Simulation summary

AsP3Te6 (space group Pm) by rVV10 (remark: doubtful: the cell and its end members may not have kept one structure) -> energy of mixing from As2Te3 and P2Te3 in the R-3m structure -13.69 meV/atom